First-principles data

DFT-PBEsol run on Nb-Mn-Co-Zn compound Nb₃Mn₅Co₃Zn (P3m1), +1.5% uniaxial strain parallel to [0001] finished: DOS within ~0.4 eV of E_F = 1.175 states/eV per atom, spin polarisation near the Fermi level = -3.70 %, maximum site-projected spin moment = 0.715 Bohr magnetons, strain energy = 2.299 meV/atom, applied uniaxial stress (σ > 0 for tension) = 4.125 GPa